| Formula | Symmetry | Case | Theory | Remark | Result | experiment |
|---|---|---|---|---|---|---|
| Pd₇Zr | Fm3̄m | P = 3 GPa | optB86b-vdW | - | mean atomic volume 15 Å^3/atom | - |
| Mg2Hg3S2Te3 | R3m | - | PBEsol | - | mean atomic volume 30 Å^3/atom | - |
| HgMg3S4 | R3m | - | PET-OMat-S (machine-learned potential) | - | Voigt–Reuss–Hill shear modulus 18.21 GPa; Young's modulus (Voigt–Reuss–Hill average) 49.05 GPa; second-order elastic constant C11 83.09 GPa; second-order elastic constant C12 41.25 GPa; second-order elastic constant C13 35.98 GPa; second-order elastic constant C33 87.42 GPa | - |
| As₂CdCs₄ | R3̄m | - | BLYP+D3(BJ) | - | bulk modulus 15 GPa | - |
| Ge₂Nb₂TaV | Immm | lattice fixed to that of Zr₂TaVGe₂ | SG4 | - | electronic density of states near the Fermi level (within about 0.2 eV) 0.670 states/eV per atom | - |
| Fe3Pt2Ni | C2/m | at 9 GPa | PBEsol | - | mean atomic volume 12 Å^3/atom | - |
| MnAl | Pm-3m | +0.5% biaxial strain in the (110) plane | LDA | - | electronic density of states near the Fermi level (within about 0.2 eV) 1.204 states/eV per atom; ⟨vF⟩ 2.310 10⁵ m/s; spin polarization ratio near the Fermi energy -75.89 %; largest local spin magnetic moment μ_spin 1.887 μB | unstrained MnAl (τ, P4/mmm): ordered moment = 1.94 μB (for Mn) |
| AlAu₃ | I4/mmm | - | PBEsol | - | optical constant n at 589 nm 2.064; k (193 nm) 1.597 | - |
| Mg₂Mo₃O₈ | C2/m | - | r2SCAN | - | calculated VBM–CBM gap 0.0 eV | - |
| CoRu₂ | Cmcm | - | PBEsol | - | calculated VBM–CBM gap 0.0 eV | - |
| CoInNi₂Sb | P6̄m2 | - | MACE-MPA-0 (machine-learned potential) | without LO-TO splitting | highest-frequency Γ mode without LO–TO splitting 279 1/cm | - |
| Co₂Pd₇ | P3̄1m | - | MACE-MPA-0 (machine-learned potential) | - | bulk modulus 165 GPa | - |
| Pt₄Sc₃Zn₂ | C2/m | - | PET-OMat-S (machine-learned potential) | - | Voigt–Reuss–Hill shear modulus 33.34 GPa; Young's modulus (Voigt–Reuss–Hill average) 91.15 GPa; νH 0.367; polycrystalline longitudinal elastic wave velocity vl 3.773 km s⁻¹; speed of sound (shear waves, polycrystal) 1.730 km s⁻¹; θD from the mean sound velocity 224.3 K | - |
| GeO₂Sc₂ | I4/mmm | - | MACE-MPA-0 (machine-learned potential) | - | Voigt–Reuss–Hill shear modulus 27.40 GPa; Young's modulus (Voigt–Reuss–Hill average) 71.06 GPa; second-order elastic constant C11 132.3 GPa; second-order elastic constant C12 68.53 GPa; second-order elastic constant C13 16.17 GPa; second-order elastic constant C33 87.70 GPa | - |
| CoMoNb | P2/m | - | SevenNet-0 (machine-learned potential) | doubtful: it relaxed to a cell whose proportions differ from the given one's by over 8% | mean atomic volume 15 Å^3/atom | - |
| FeGe₄La₂ | Amm2 | - | HSE06 | - | calculated VBM–CBM gap 0.0 eV | - |